Computed values

Crystal; Case; Functional; Remark; Core-level Co 2p3/2 binding-energy shift (relative to the substrate's own line) [eV]; Initial-state part of the Co 2p3/2 shift (relative to the substrate's own line) [eV]; Final-state (screening) part of the Co 2p3/2 shift (relative to the substrate's own line) [eV]
adsorbate-free Co (0001) facet; "surface Co atom (bonded to 9 Co, and to 2 C of the adsorbate; 0.1 Å above the adsorbate-free surface's top heavy atom; one of 3 alike) beside intact adsorbed thiophene, surface coverage 1.19 nm⁻²"; r2SCAN ΔSCF on r2SCAN+rVV10 geometries; "its lab check passed, but had no case like this; at best metastable, as a reacted form is lower; about the mean of a spin-split line"; -0.10; -0.26; 0.16